Computed values

PET-OMat-S (machine-learned potential) run on tetragonal Co3Ag3Sb2 [P4mm, No. 99] finished: single-crystal elastic constant C44 = 19.14 GPa
rigid-ion Morse (force field) run on orthorhombic Zr2GeO6 [Immm, No. 71] finished: lowest q = 0 optical phonon frequency ν_opt (minus sign if imaginary) = -145.6 1/cm